| Crystal | Symmetry | System | Functional | Remark | Hafnium-177 hyperfine interaction tensor eigenvalue closest to zero [MHz] | Intermediate-magnitude principal value of the ¹⁷⁷Hf hyperfine tensor [MHz] | ¹⁷⁷Hf principal hyperfine coupling constant (largest in magnitude) [MHz] |
|---|---|---|---|---|---|---|---|
| monoclinic HfO2 | P21/c | C on O's site next to Ti on Hf's site, charge +1, spin 1/2, on the O site with 3 Hf at a mean 2.08 Å, about C1 symmetry, nucleus: Hf with 6 O at 2.04 to 2.24 Å and 1 C at 2.36 Å, 2.36 Å from the atom with the most spin | HSE06 hybrid DFT | hardly checked against measurements for such a metal; this charge is never the stable one; the isotropic part lacks core polarization | 12.0 | 12.6 | 18.7 |